[HSE06 ΔSCF on r2SCAN+rVV10 geometries] bare β-Si3N4(0001), surface Si atom (bonded to H and 3 N; 0.3 Å below the adsorbate-free surface's top heavy atom) beside reacted SiH2(NEt2)2 (split into C8H21N2Si (on N and Si) and H (on Si)), coverage 0.67 per nm² (remark: its lab check passed, but had no case like this; the surface is metastable, as it has a lower form; other products may be lower): core-level Si 2p3/2 binding energy (from the vacuum level of the adsorbate-free surface, calibrated to one measured line) = 107.01 eV, core-level Si 2p3/2 binding-energy shift (relative to the substrate's own line) = 0.20 eV
[r2SCAN ΔSCF on r2SCAN+rVV10 geometries] bare monoclinic-phase HfO2 (-111) substrate, F atom (bonded to C; F-C 1.37 Å) of intact adsorbed hexafluorobutadiene, coverage 0.76 × 10¹⁴ cm⁻² (remark: not checked against measurements; at best metastable, as a reacted form is lower): core-level F 1s binding-energy shift (relative to F bonded to C in gaseous C4F6, 1.31 Å from its heavy neighbour) = -3.38 eV, initial-state part of the F 1s shift (relative to F bonded to C in gaseous C4F6, 1.31 Å from its heavy neighbour) = -1.79 eV, final-state (screening) part of the F 1s shift (relative to F bonded to C in gaseous C4F6, 1.31 Å from its heavy neighbour) = -1.59 eV
[LAK on r2SCAN geometries] amorphous 1:3:6 indium-gallium-zinc oxide, In atom (bonded to 4 O; 3.98 Å from the defect) at an O vacancy holding one H (charge +1; as H on metal; the missing O was bonded to 4 Zn; nearest metals Zn at 1.8 Å, Zn at 2.1 Å, Zn at 2.7 Å, Zn at 2.8 Å and Ga at 3.5 Å) (remark: such values missed their lab check, which had only other elements; a learned potential made the glass): quadrupole coupling C_Q of ¹¹⁵In = -270 MHz
[binary-encounter-Bethe (BEB) theory on G0W0 levels//ωB97X-D3(BJ)] gaseous MoCp(allyl)(CO)2, name: (allyl)dicarbonyl(cyclopentadienyl)molybdenum (remark: not checked against measurements): total electron-impact ionization cross section at 8 eV = 0.235 Å², total electron-impact ionization cross section at 10 eV = 1.35 Å², total electron-impact ionization cross section at 12 eV = 3.10 Å², total electron-impact ionization cross section at 15 eV = 6.22 Å², total electron-impact ionization cross section at 20 eV = 13.0 Å², total electron-impact ionization cross section at 30 eV = 22.8 Å²
[DD-PBE0 on HSE06 geometries] wurtzite gallium nitride, complex formed by a Mn atom occupying a Ga lattice site and an In atom occupying a Ga lattice site, charge -1, spin 5/2, about Cs symmetry, nucleus: Ga with 4 N at 1.91 to 1.96 Å, 3.23 Å from the atom with the most spin, mean of 2 alike: quadrupole coupling eQVzz/h of ⁶⁹Ga = -11.7 MHz, net spin on the atom (in its Voronoi cell) = 0.008 electrons
[LDA on r2SCAN+rVV10 geometries] a free-standing (110) film of 10 cation layers cut from zinc blende (F-43m) ZnO, indexed on a 4.5 × 4.5 × 4.5 Å cell, 2×2 cell, with 3 HF taken up on each face per 58 Å² cell (remark: not checked against measurements): surface energy (mean of both faces, relative to the crystal and free HF at 0 K) = -0.30 J/m2, energy relative to the bulk wurtzite (P63mc) phase and free HF at 0 K = -42.3 meV per cation, energy of the crystal that it was cut from relative to the bulk wurtzite (P63mc) phase = 13.2 meV per cation, energy change from the bare film (per HF taken up, negative if favorable) = -1.828 eV
[RPBE] Mo(Br) Σ3 (112)/[1-10] symmetric tilt grain boundary, bcc Mo host with Br at the boundary, one impurity atom per 0.73 nm² (remark: only its sign in r2SCAN was checked against measurements): Rice-Wang change in the work of separation per solute atom (negative if embrittling) (solute left where the cleavage finds it) = -4.83 eV
[HSE06 ΔSCF] SiO2 on the polar faces of 4H-SiC (model 4), O atom (bonded to 1 H at 0.97 Å and 2 Si at 1.76 to 1.87 Å; bonded to the added H; 1.0 Å into the amorphous SiO2 from the interface at the Si face (0001) of 4H-SiC) at a regular C-C bond with added 2 H (charge +2; 0.1 Å into the 4H-SiC from the interface at the Si face (0001) of 4H-SiC) in a stack (remark: atoms' shifts narrowly missed their lab check; one small model of the interface; a bond of the stack has broken; the named bond stays whole, and another breaks): core-level O 1s binding-energy shift (relative to the mean line inside the amorphous SiO2 without the defect) = 3.36 eV
[DD-PBE0 on HSE06 geometries] cubic Y2O3 in Ia-3, N on O's site next to a vacancy of Y, charge +1, spin 1/2, on the Y site with 6 O at a mean 2.28 Å, about C1 symmetry, nucleus: Y with 6 O at 2.22 to 2.43 Å, 3.62 Å from the atom with the most spin: net spin on the atom (in its Voronoi cell) = 0.002 electrons
[HSE06 on r2SCAN geometries] amorphous 1:2:1 indium-gallium-zinc oxide, O atom (bonded to 1 In, 2 Ga and 1 Zn; 3.89 Å from the defect) at an O vacancy (charge +2; the missing O was bonded to 2 Ga and 2 Zn; nearest metals Ga at 2.1 Å, Zn at 2.2 Å, Zn at 2.5 Å, Ga at 2.6 Å and Ga at 3.4 Å) (remark: such values missed their lab check; a learned potential made the glass): quadrupole coupling C_Q of ¹⁷O = -2.41 MHz
[rev-vdW-DF2//r2SCAN+rVV10] bare (0001) surface of α-quartz SiO2, capped by siloxane (Si–O–Si) bridges, etch step (*O)3SiF + HF(g) + H2O(g) → (*O)2SiF2 + *OH + H2O(g) (HF breaking the Si-O back bond, with H2O as the proton's relay; once the site has reacted with 1 HF), simulation box with 1.44 nm² in-plane area (remark: not checked against measurements): co-adsorption energy of both molecules before reaction (negative if bound) = -0.81 eV, reaction energy (from the separated reactants to the separated products) = 0.18 eV, reaction energy (from the separated reactants to the separated products, at the best site found) = -0.34 eV, reaction energy (from the separated reactants to the adsorbed products, before desorption) = -0.30 eV
[r2SCAN-D4//ωB97X-D3(BJ)] gaseous Cu(nacnac)(NCMe), name: (acetonitrile)(N,N'-dimethyl-2,4-pentanediiminato)copper (remark: not checked against measurements; the ion is at best metastable): anion vertical detachment energy = 1.47 eV